Calculated properties

Crystal, Space group, System, Theory, Remark, Result
Au4Cr, #12, +1.5% biaxial strain in the (001) plane, SevenNet-l3i5 (machine-learned potential), -, highest zone-centre vibration of the computed cell 139.0 cm⁻¹
K3ClBr2, #164, at 1 GPa, r²SCAN, -, change in volume -5.090 %
SnCa2SiAs4, #82, -, BEEF-vdW, doubtful, electron effective mass 0.17 m_e
YScN2, #164, -, PBEsol, -, formation energy -1.94 eV/atom
Al9CuRh2, #164, -, WC, -, density of states within about 0.4 eV of the Fermi level 0.431 states/eV per atom
K2SnSeTe, P21/m, -, DSH+SOC, -, computed band gap 1.56 eV
Hf3Se2, #139, -, r²SCAN+rVV10, -, volume 21.1 Å³/atom
Li2KF3, #71, "+1.6% biaxial strain in the (010) plane, other dimensions held", r²SCAN, without LO-TO splitting, highest zone-center phonon 464 cm-1